Calculated properties

amorphous InGaZnO4 (cooled at 270 K/ps), O atom (bonded to 1 In and 2 Ga; 2.35 Å from the defect) at an O vacancy (charge 0; the missing O was bonded to 1 In, 2 Ga and 1 Zn; nearest metals Ga at 1.5 Å, Zn at 1.7 Å, Ga at 2.4 Å, In at 2.5 Å and In at 3.5 Å) | DFT (r2SCAN) (remark: such values missed their lab check; a learned potential made the glass) | quadrupole coupling C_Q of ¹⁷O 5.65 MHz | field-gradient asymmetry η 0.30